Calculated properties

[PET-OMAD-S (machine-learned potential)] InAlHgSe4 (C2): excess enthalpy over a mechanical mixture of I-4 HgIn2Se4 and I-4 HgAl2Se4 = 0.655 meV/atom